Crystal  Symmetry  System  Theory  Remark  Result  measured
Sc4Pt2AuAg  R-3m  -  HISS  -  computed energy band gap 0.00 eV  -
orthorhombic Co2InSn2Pb  Cmmm  -  r2SCAN  -  formation energy 0.18 eV per atom  -
CrSi2-type niobium digermanide  -  (0001) face, t_film = 11.3 Å  r2SCAN  -  average distance from each atom to its closest neighbor 2.608 Å; z_max − z_min of the slab's atomic positions 9.364 Å; smallest interatomic separation 2.571 Å  -
chalcopyrite silver aluminum telluride  -  molybdenum dopant on a silver site (MoAg), site fraction 1/8  TM  doubtful: it includes the strain energy of another functional's geometry  substitution energy 3.28 eV  -
monoclinic K4HClBr2  P2/m  -  PBEsol  doubtful  hole eff. mass (directional harmonic avg.) 4.785 m0  -
BiCoO3  Pnma  (001) surface, 10.6 Å film  HSE12+SOC  doubtful: it includes the strain energy of another functional's geometry  E_surf 0.94 J/m^2  -
orthorhombic magnesium orthosilicate  Cmc21  titanium dopant on a silicon site (TiSi), site fraction 1/10  mBEEF  doubtful: it includes the strain energy of another functional's geometry  substitution energy -1.22 eV  -
tetragonal Ba2AgIn3Sn4  P-4m2  -  HSE06  -  mean density of states in a window of roughly ±0.4 eV centred on E_F 0.300 states/eV per atom  -
orthorhombic cesium permanganate  Pnma  iron dopant on a manganese site (FeMn), site fraction 1/4  r²SCAN+rVV10  -  computed gap between the highest occupied and lowest unoccupied levels 0.223 eV  -
rhombohedral CdIn4P4S  R3m  germanium dopant on an indium site (GeIn) (site 4 of 4), site fraction 1/16  PBEsol  doubtful: the moment doesn't fit the electron count, so bands are partly filled on this k-mesh  total spin magnetic moment of the cell 0.555 μ_B; highest spin moment of any atom 0.073 μ_B  -
orthorhombic Ba3Au  Cmcm  neutral hydrogen interstitial defect (H_i), gold-rich, 24 atoms/cell  PBEsol  -  E_f -0.70 eV  -
tetragonal YZrAs  I4/mmm  neutral yttrium interstitial (Y_i), 30-atom host supercell  HSE06  -  mean density of states in a window of roughly ±0.4 eV centred on E_F 0.578 states/eV per atom  -
orthorhombic Ag2SbBS4  Pmn21  neutral vacancy on the boron sublattice (VB), 32 atoms per supercell, pure elements as reference  PBEsol  -  E_f 2.55 eV  -
monoclinic Ga4SeS3  C2/m  2D sheet, layer count 2  r²SCAN+D3(BJ)  -  hole eff. mass (directional harmonic avg.) 4.333 m0  -
CsUO3Cl  P21/m  -  r2SCAN  -  formation energy -2.94 eV per atom  -
Pd4AgSn  C2/m  -  PBEsol  -  atomic volume 15.6 Å3/atom  -
Pd2Ni6N  Fm-3m  (111) surface, 16.9 Å film  SevenNet-l3i5 (machine-learned potential)  -  E_surf 1.58 J/m^2  -
trigonal La2Pt2SbP  P3m1  -  PET-OMat-S (machine-learned potential)  -  formation energy -1.24 eV per atom  -
cubic NbMo  Pm-3m  -  PBEsol  -  elastic stiffness constant C44 68.09 GPa; Hill-averaged Poisson ratio 0.330; polycrystalline longitudinal sound velocity 6.032 km s⁻¹; transverse elastic wave velocity in the polycrystal 3.039 km s⁻¹; θ_D^el 400.5 K  Nb0.5Mo0.5 (alloy, bcc, Im-3m): Debye temperature = 380 K (calorimetric)
rhombohedral InAu3Sn3  R-3  (10-11) face, t_film = 13.1 Å  r2SCAN  -  mean density of states in a window of roughly ±0.2 eV centred on E_F 0.416 states/eV per atom  -
rhombohedral InGa2B2P5  R3m  (11-20) face, t_film = 7.3 Å  PET-OMAD-S+D3(BJ) (machine-learned potential)  -  E_surf 0.88 J/m^2  -
Ti2RuSi2  -  thin film exposing the (100) face, ca. 9 Å thick, in the ordered crystal's own setting, outermost Ti sites occupied by V  MS1  -  mean density of states in a window of roughly ±0.2 eV centred on E_F 0.725 states/eV per atom  -
Zr3N  R-3c  neutral B interstitial, 32-atom cell  HSE06  -  mean density of states in a window of roughly ±0.4 eV centred on E_F 0.515 states/eV per atom  -
monoclinic Pb2Sn4S3Se3  P2/m  (110) face, t_film = 7.2 Å  HSE06  -  IP 5.16 eV  -